Computed values

## MoGa26As27 (F-43m)
r2SCAN meta-GGA results
net spin moment: 0.00 μB per atom

## LiO2Tl3 (C2/m)
r2SCAN meta-GGA results
net spin moment: 0.00 μB per atom

## Pb15MnS48 (P1)
r²SCAN+rVV10 results
net spin moment: 0.00 μB per atom

## HfVN2 (P63/mmc)
r2SCAN meta-GGA results
remark: the magnetic order is undecided
net spin moment: 0.00 μB per atom

## Ba2Bi2O2Te3 (C2/m)
HSE06+D3 results
net spin moment: 0.00 μB per atom

## CaCl3Tl (Cmcm)
r2SCAN meta-GGA results
net spin moment: 0.00 μB per atom

## MgO3Zr (R-3)
HSE06 hybrid DFT results
net spin moment: 0.00 μB per atom

## CsMo2S3Tc (P21/m)
r2SCAN meta-GGA results
net spin moment: 0.00 μB per atom

## Y2PdZn (Amm2)
r2SCAN meta-GGA results
net spin moment: 0.00 μB per atom

## MgRuSn2 (Fm-3m)
r2SCAN meta-GGA results
net spin moment: 0.00 μB per atom

## chalcopyrite BeP2Sn
HSE06+D3 results
net spin moment: 0.00 μB per atom

## HfMnTi2 (Immm)
r2SCAN meta-GGA results
net spin moment: 0.00 μB per atom